Computed values

1. Nb2Ti3C5 (#12), (100) surface plane, 13.3 Å thick layer: HSE06 electron work function 3.87 eV
2. Sn3Ge3Si2 (#6), In at the Sn position (next to 1 Ge, 1 Si and 2 Sn), on 1 of 12 sublattice sites: vdW-DF2 (remark: doubtful: it includes the strain energy of another functional's geometry) ΔE_sub 0.06 eV
3. V3Mo2 (R-3m), (11-20) surface, 6.3 Å film: LDA near-Fermi-level density of states (DOS, window half-width ≈ 0.2 eV) 1.335 states/eV per atom
4. V2MoNi (#123): BEEF-vdW near-Fermi-level density of states (DOS, window half-width ≈ 0.4 eV) 1.242 states/eV per atom
5. RhCo2Al3 (#123), (110) surface plane, 4.1 Å thick layer: HSE06 near-Fermi-level density of states (DOS, window half-width ≈ 0.2 eV) 0.335 states/eV per atom, spin polarisation near the Fermi level -10.69 %, maximum local spin moment 1.734 μB
6. BN (#187): HSE06+BSE electron–hole binding energy of the lowest direct excitonic state 0.823 eV, spectral position of the lowest-energy bright exciton 5.049 eV, n at 589 nm including e–h interaction 2.120; vs experiment: BN (cubic, F-43m): refractive index 2.12; BN (hBN, P63/mmc): exciton binding energy 149 meV (single crystal, optical absorption and cathodoluminescence)
7. Li2SrSnSe4 (#121), (100) surface plane, 10.5 Å thick layer: HSE06 computed electronic band gap 2.93 eV
8. CuS2C2O6F6 (P-1), sheet, 1 layer: HISS computed electronic band gap 5.20 eV
9. Mg2FeGa3 (#194), (10-10) surface plane, 9.0 Å thick layer: LDA electron work function 3.69 eV
10. Ta2N (P-31m), (10-11) surface, 10.0 Å film: HSE06 electron work function 3.53 eV
11. zinc-blende HgTe, Sb at the Hg position, doped with 12.5% antimony: r2SCAN a-axis length 6.665 Å, ⟨d⟩ from the doped site to its 4 NNs 3.003 Å, change in average atomic volume 4.024 %
12. SrAuAs (#194), neutral Sr vacancy, 24-atom host supercell: r²SCAN+D4 computed HOMO-LUMO gap 0.000 eV